* silicon carbide (SiC) (F-43m), Ti_Si at the C core of the 30° Shockley partial dislocation, Burgers vector 1/6⟨112⟩, line along ⟨110⟩, glide plane (111), core structure: glide set, with its core atoms paired along the line, one defect per 12.3 Å of line: HSE06 on r²SCAN geometries (remark: the same calculation in r2SCAN missed its lab check in Si) dislocation binding energy of the defect with charge 0, positive if attractive 0.75 eV